| Crystal | Space group | Case | Functional | Remark | Result |
|---|---|---|---|---|---|
| wurtzite AlN | P63mc | Ag on Al's site, net spin 1 μB at charge -1 and 0 μB at charge -2 | DFT (r2SCAN) | such values missed their lab check | emission linewidth at 0 K for electron capture by the -1 charge state 0.44 eV |
| monoclinic HfO2 | P21/c | Ti on Hf's site next to interstitial N, net spin 0 μB at charge +1 and 1 μB at charge 0, in a metastable form at charge +1 | DD-r2SCAN | a lower electronic state was found; one charge is never the lowest (negative U); such values missed their lab check | emission linewidth at 0 K for electron capture by the +1 charge state 0.58 eV |
| HZO | Pc, No. 7 | H in an interstitial position complexed with Al on the Zr site (Hᵢ–Al_Zr), net spin 1 μB at charge -1 and 0 μB at charge -2, in a metastable form at charge -1 | HISS | one charge is never the lowest (negative U); such values missed their lab check | emission linewidth at 0 K for electron capture by the -1 charge state 0.65 eV |
| α-quartz silicon dioxide | P3₂21, No. 154 | F on the O site complexed with C on the Si site (F_O–C_Si), net spin 0 μB at charge +1 and 1 μB at charge 0, in a metastable form at charge 0 | HISS | such values missed their lab check | emission linewidth at 0 K for electron capture by the +1 charge state 0.60 eV; full width at half maximum of the emission band at 0 K for hole capture at charge 0 0.95 eV |
| 4H-silicon carbide | - | C vacancy complexed with Sc on the Si site (V_C–Sc_Si), on the hexagonal site of C and the quasi-cubic site of Si, net spin 0 μB at charge -1 and 1 μB at charge -2 | HISS | the spin is unsure; a lower electronic state was found; such values missed their lab check | full width at half maximum of the emission band at 0 K for hole capture at charge -2 0.41 eV |
| monoclinic ZrO2 | P21/c | As on Zr's site, net spin 1 μB at charge 0 and 0 μB at charge -1 | DFT (r2SCAN) | one charge is never the lowest (negative U); such values missed their lab check | emission linewidth at 0 K for electron capture by the 0 charge state 0.57 eV |